{"formula": "ordered Sr0.5Ca2.5GeO", "sg": "I4/mmm", "xc": "r2SCAN meta-GGA", "remark": "doubtful: the cell and its end members may not have kept one structure", "mixing energy relative to Ca3GeO and Sr3GeO in the Pm-3m structure [meV per atom]": 15.78}